{"formula": "monoclinic HgIn2Se2Te2", "sg": "C2, #5", "case": "Zn_{In} (site 1 of 2), 1 of 10 replaced", "xc": "HSE06 hybrid DFT", "substitutional energy [eV]": 1.01}
{"formula": "hexagonal Mg4IrRhSn2", "sg": "P-6m2, #187", "case": "Ni_{Rh}, 1 of 4 replaced", "xc": "OFR2", "remark": "doubtful: it includes the strain energy of another functional's geometry", "substitutional energy [eV]": 0.60}
{"formula": "IrCoPt", "sg": "I4mm", "case": "Mn substituting for Ir, 1 in 18", "xc": "r2SCAN meta-GGA", "substitutional energy [eV]": -1.03}
{"formula": "monoclinic PbTi3O7", "sg": "P21/m, #11", "case": "Ge_{Pb}, 1 of 4 replaced", "xc": "DFT (PBEsol)", "substitutional energy [eV]": 0.45}
{"formula": "monoclinic LiAuP2", "sg": "Cc, #9", "case": "Pd_{Au}, 1 of 10 replaced", "xc": "DFT (PBEsol)", "substitutional energy [eV]": 0.18}
{"formula": "tetragonal Cu2Sn", "sg": "P4/nmm, #129", "case": "Ge_{Sn}, 1 of 8 replaced", "xc": "DFT (PBEsol)", "substitutional energy [eV]": 0.30}
{"formula": "trigonal Pd2Ag7", "sg": "P-31m, #162", "case": "In_{Ag} (next to 10 Ag and 2 Pd), 1 of 21 replaced", "xc": "AM05", "remark": "doubtful: it includes the strain energy of another functional's geometry", "substitutional energy [eV]": -0.30}
{"formula": "Cu2ZnSiSSe3", "sg": "Cm", "case": "Al substituting for Zn, 1 in 4", "xc": "BLYP", "remark": "doubtful: it includes the strain energy of another functional's geometry", "substitutional energy [eV]": 0.19}
{"formula": "tetragonal MgHf3Pd12", "sg": "P4/mmm, #123", "case": "Co_{Pd} (site 1 of 5), 1 of 24 replaced", "xc": "r2SCAN meta-GGA", "substitutional energy [eV]": 0.78}
{"formula": "wurtz-stannite Cu2HgSiS4", "case": "Te_{Cu}, 1 of 8 replaced", "xc": "r2SCAN meta-GGA", "substitutional energy [eV]": 2.58}
{"formula": "chalcopyrite magnesium silicon arsenide", "case": "Ga_{Mg}, 1 of 16 replaced", "xc": "HSE06 hybrid DFT", "remark": "doubtful: it includes the strain energy of another functional's geometry", "substitutional energy [eV]": 1.77}
{"formula": "rhombohedral Al8C3N4", "sg": "R-3m, #166", "case": "Se_{C} (4-fold site), 1 of 12 replaced", "xc": "r2SCAN+SOC", "substitutional energy [eV]": 1.36}